We ran r2SCAN with HSE06 band edges on the B self-interstitial in orthorhombic CuBSe2 [Pna2_1, orthorhombic] (remark: further charges may be stable) and found that its free-to-bound emission linewidth at 300 K (electron capture in charge state +1) is 0.22 eV. We ran r2SCAN with HSE06 band edges on Sb incorporated on the Sn sublattice in cubic Cu6SnWS8 [F-43m, cubic] and found that its FWHM at 300 K of the luminescence from hole capture by a centre of charge 0 is 0.27 eV. When interstitial Zn in CdZn4Se5 [I-4m2] is calculated with r2SCAN with HSE06 band edges (remark: further charges may be stable), the FWHM at 300 K of the luminescence from hole capture by a centre of charge 0 is 0.36 eV. When Cu incorporated on the Mg sublattice in NiAs-type magnesium telluride is calculated with r2SCAN+rVV10 with HSE06 band edges (remark: further charges may be stable), the free-to-bound emission linewidth at 300 K (electron capture in charge state 0) is 0.28 eV. We ran r2SCAN with HSE06 band edges on a P vacancy in chalcopyrite InGaP2 and found that its FWHM at 300 K of the luminescence from hole capture by a centre of charge 0 is 0.35 eV. When Mg incorporated on the Ca sublattice in cotunnite-type calcium fluoride is calculated with r2SCAN with HSE06 band edges (remark: further charges may be stable), the free-to-bound emission linewidth at 300 K (electron capture in charge state +1) is 1.04 eV. We ran DD-RSH-CAM on K in an interstitial position in ferroelectric orthorhombic hafnium oxide (remark: further charges may be stable) and found that its FWHM at 300 K of the luminescence from hole capture by a centre of charge 0 is 0.74 eV. When Si incorporated on the Ga sublattice in cubic Sc3Ga5O12 [Ia-3d, cubic] (on the 24d position, fractional coordinates 0.38, 0, 0.25) is calculated with r2SCAN with HSE06 band edges (remark: further charges may be stable), the FWHM at 300 K of the luminescence from hole capture by a centre of charge 0 is 0.59 eV. We ran HSE06 on Ru in an interstitial position in rhombohedral aluminum fluoride (remark: further charges may be stable) and found that its FWHM at 300 K of the luminescence from hole capture by a centre of charge +1 is 0.95 eV. We ran r2SCAN with HSE06 band edges on O vacancy in SrSnV2O8 [C2/c] (site 8f at 0.23 0.23 0.21) and found that its FWHM at 300 K of the luminescence from hole capture by a centre of charge +1 is 0.72 eV. When Al incorporated on the Ti sublattice in monoclinic In2Ti2O7 [C2/m, monoclinic] is calculated with r2SCAN with HSE06 band edges, the free-to-bound emission linewidth at 300 K (electron capture in charge state 0) is 0.65 eV. We ran r2SCAN with HSE06 band edges on P incorporated on the N sublattice in tetragonal Li2CN2 (lithium cyanamide) [I4/mmm, tetragonal] and found that its free-to-bound emission linewidth at 300 K (electron capture in charge state +1) is 0.65 eV. We ran r2SCAN with HSE06 band edges on a Mg vacancy in cubic Mg6TiO8 [Fm-3m, cubic] and found that its free-to-bound emission linewidth at 300 K (electron capture in charge state -1) is 0.78 eV. We ran r2SCAN+rVV10 with HSE06 band edges on H in an interstitial position in rhombohedral Cs2LiScCl6 [R-3m, rhombohedral] and found that its FWHM at 300 K of the luminescence from hole capture by a centre of charge -1 is 0.75 eV. We ran HSE06 on Ru in an interstitial position in tetragonal ZrO2 (zirconia) [P4_2/nmc, tetragonal] (remark: further charges may be stable) and found that its free-to-bound emission linewidth at 300 K (electron capture in charge state +3) is 0.65 eV. We ran r2SCAN+rVV10 with HSE06 band edges on the S self-interstitial in orthorhombic BiInS3 [Pnma, orthorhombic] (remark: further charges may be stable) and found that its free-to-bound emission linewidth at 300 K (electron capture in charge state +4) is 0.46 eV.